| Crystal | System | Functional | Remark | Lower bound on log10 of the ratio of uptake rates, Co(0001) to SiO2, at 250 °C | Lower bound on log10 of the ratio of uptake rates, Co(0001) to SiO2, at 350 °C | Upper limit of log10(R_Co(0001)/R_SiO2) for uptake at 250 °C | Upper limit of log10(R_Co(0001)/R_SiO2) for uptake at 350 °C |
|---|---|---|---|---|---|---|---|
| clean cobalt (0001) versus OH-terminated amorphous SiO2 (4.1 OH/nm²) | initial uptake of tricarbonyl(trimethylenemethane)ruthenium after the inhibitor ethanol (100 Pa; a full layer wherever it stays), precursor at 10 Pa | transition-state theory on rev-vdW-DF2//r2SCAN+rVV10 (no better than guessing on published processes) | this method missed its lab check on sticking probabilities; first steps on ideal surfaces, not a film's selectivity; one patch of a glass that a learned potential made; the limits are for a further step that takes 1 s or no time; the reference surface relaxed to a lower form; the slab has a lower form; this approach missed its lab check on selectivity; uptake on Co(0001) is rough | -8.8 | -7.4 | -6.5 | -3.3 |